{"formula": "Mo2Ir3B5", "sg": "Imm2", "case": "(101) surface", "xc": "DFT-r2SCAN", "specific surface energy [J m⁻²]": 2.54}
{"formula": "nickel scandium nitride (NiSc6N4)", "sg": "I4/mmm, tetragonal", "case": "(110) surface, spin polarization neglected", "xc": "DFT-r2SCAN", "specific surface energy [J m⁻²]": 1.30}
{"formula": "Ta-Zn compound TaZn2", "sg": "Fd-3m, cubic", "case": "(210) surface", "xc": "r2SCAN+rVV10", "specific surface energy [J m⁻²]": 2.59}
{"formula": "LiPdBe4", "sg": "F-43m", "case": "(100) surface", "xc": "DFT-r2SCAN", "specific surface energy [J m⁻²]": 1.98}
{"formula": "BiNa2SbSe4", "sg": "P21/m, monoclinic", "case": "(10-1) surface", "xc": "DFT-r2SCAN", "specific surface energy [J m⁻²]": 0.26}
{"formula": "nickel tantalum vanadium oxide (NiTaVO6)", "sg": "C2/m, monoclinic", "case": "(010) surface", "xc": "DFT-r2SCAN", "specific surface energy [J m⁻²]": 0.90}
{"formula": "calcium silver aluminum silicide (CaAg4Al8Si)", "sg": "P4mm, tetragonal", "case": "(201) surface", "xc": "DFT-r2SCAN", "specific surface energy [J m⁻²]": 1.10}
{"formula": "InMg2SbTe2", "sg": "R3m, rhombohedral", "case": "(11-23) surface", "xc": "r2SCAN+rVV10", "specific surface energy [J m⁻²]": 0.48}
{"formula": "GeMg6Sb", "sg": "P4/nmm, tetragonal", "case": "(101) surface", "xc": "DFT-r2SCAN", "specific surface energy [J m⁻²]": 0.70}
{"formula": "CdZn3Se4", "sg": "C2", "case": "(11-2) surface", "xc": "r2SCAN+rVV10", "specific surface energy [J m⁻²]": 0.53}
{"formula": "AsGaGe8", "sg": "Imm2, orthorhombic", "case": "(011) surface", "xc": "DFT-r2SCAN", "remark": "may be polar", "specific surface energy [J m⁻²]": 1.10}
{"formula": "magnesium cadmium sulfide (MgCd4S5)", "sg": "I-4, tetragonal", "case": "(132) surface", "xc": "r2SCAN+rVV10", "specific surface energy [J m⁻²]": 0.62}